When Sc₃O (P3̄m1) is calculated with a learned potential, Reuss's bound at 300 K, on a structure that the potential relaxed and DFT didn't, the MLIP-predicted bulk modulus (Reuss average) at room temperature is 76.5 GPa.
When RbBa₄O₄ (I4/m) is calculated with a learned potential, Reuss's bound at 300 K, on a structure that the potential relaxed and DFT didn't, the MLIP-predicted bulk modulus (Reuss average) at room temperature is 45.7 GPa.